{"formula": "orthorhombic SrAg2SiTe4", "sg": "I222", "xc": "DFT-HSE06", "calculated minimum direct band gap [eV]": 0.332, "m_h* (harmonic average over directions) [m₀]": 0.256}
{"formula": "monoclinic Zr4RhPdP2", "sg": "Pm", "xc": "PBEsol+DMFT", "max. long-lived d moment (PM state) [μ_B]": 0.029, "highest instantaneous on-site magnetic moment of the d electrons [μ_B]": 1.232, "ratio of the quasiparticle effective mass to the band mass": 1.009}
{"formula": "tetragonal Nb3Fe2Cu", "sg": "P4/mmm", "xc": "DFT-PBEsol", "net spin moment [μ_B/atom]": 0.31}
{"formula": "cubic AuZn5", "sg": "F-43m", "xc": "DFT-r2SCAN", "average volume per atom [Å^3/atom]": 14.7}
{"formula": "orthorhombic BTe", "sg": "Fmm2", "xc": "HSE06+BSE", "E_B of the lowest-lying direct exciton [eV]": 0.264, "R at 589 nm [%]": 28.20, "refractive index n (λ = 589 nm)": 3.265}
{"formula": "rhombohedral SrSc2HfO6", "sg": "R-3", "xc": "DFT-HSE06", "bulk modulus K [GPa]": 143}
{"formula": "monoclinic LiAu5", "sg": "P2/m", "xc": "MACE-MPA-0 (machine-learned potential)", "heat of formation [eV per atom]": -0.24}
{"formula": "tetragonal Fe2InSi", "sg": "P4/mmm", "case": "using the Fe2AlSi cell parameters", "xc": "MACE-MPA-0 (machine-learned potential)", "bulk modulus K [GPa]": 367}
{"formula": "rhombohedral Ag5NiSn2", "sg": "R3m", "xc": "DFT-r2SCAN", "heat of formation [eV per atom]": 0.09}
{"formula": "trigonal BaMn2O8", "sg": "P-3m1", "xc": "HSE06+D3(BJ)", "calculated minimum direct band gap [eV]": 2.996, "m_h* (harmonic average over directions) [m₀]": 2.947}
{"formula": "Au5ScS4", "sg": "P-1", "xc": "DFT-HSE06", "calculated minimum direct band gap [eV]": 1.210}
{"formula": "trigonal CsInMo2O8", "sg": "P-3m1", "xc": "DFT-HSE06", "calculated minimum direct band gap [eV]": 5.872}
{"formula": "trigonal SrCd5P4", "sg": "P-3m1", "xc": "DFT-HSE06", "calculated bandgap [eV]": 0.57}
{"formula": "tetragonal FeNi6Cu", "sg": "P4/mmm", "xc": "PET-OMat-S (machine-learned potential)", "average volume per atom [Å^3/atom]": 11.0}
{"formula": "tetragonal CoPtPd2", "sg": "I-4m2", "xc": "DFT-PBEsol", "cell parameter a [Å]": 3.804, "cell parameter along the c axis [Å]": 7.637, "crystallographic density D_x [g/cm3]": 14.03, "mean nearest-neighbor separation [Å]": 2.690, "d_min(Pt–any atom) [Å]": 2.690}
{"formula": "monoclinic MoCrSb4", "sg": "Cm", "case": "+1.2% (001) biaxial strain", "xc": "DFT-PBEsol", "calculated bandgap [eV]": 0.00}
{"formula": "tetragonal CsBe4As3", "sg": "P4/mmm", "xc": "DFT-r2SCAN", "elastic stiffness coefficient c13 [GPa]": 22.50, "elastic stiffness coefficient c33 [GPa]": 79.51, "elastic stiffness coefficient c44 [GPa]": 33.15, "Poisson's ratio (Hill)": 0.201, "aggregate compressional wave velocity V_P [km s⁻¹]": 4.799, "polycrystalline transverse sound velocity [km s⁻¹]": 2.937}
{"formula": "InGa4Al2N7", "sg": "R3m", "xc": "SevenNet-0 (machine-learned potential)", "minimum optical phonon frequency ω_min at the Γ point (imaginary modes negative) [cm-1]": 59.31}
{"formula": "rhombohedral BaReF6", "sg": "R-3m", "xc": "DFT-PBEsol", "G_Hill [GPa]": 22.32, "VRH Young's modulus [GPa]": 58.97, "elastic stiffness coefficient c11 [GPa]": 82.49, "elastic stiffness coefficient c12 [GPa]": 41.32, "elastic stiffness coefficient c13 [GPa]": 33.99, "elastic stiffness coefficient c33 [GPa]": 112.4}
{"formula": "orthorhombic Ta4Co3Ni", "sg": "Amm2", "xc": "HSE12s", "calculated bandgap [eV]": 0.00}
{"formula": "InAl3P2SbAs", "sg": "Cm", "xc": "DFT-HSE06", "average volume per atom [Å^3/atom]": 24.3}
{"formula": "tetragonal Ti4RuFe3", "sg": "P4/mmm", "xc": "DFT-PBEsol", "density of electronic states g(E) within roughly 0.4 eV on either side of the Fermi level [states/eV per atom]": 0.498}
{"formula": "monoclinic PtI2Br", "sg": "C2/c", "case": "+1% (001) biaxial strain", "xc": "MACE-MPA-0 (machine-learned potential)", "average volume per atom [Å^3/atom]": 35.8}
{"formula": "cubic MgBr2", "sg": "Fm-3m", "xc": "DFT-r2SCAN", "average volume per atom [Å^3/atom]": 26.1}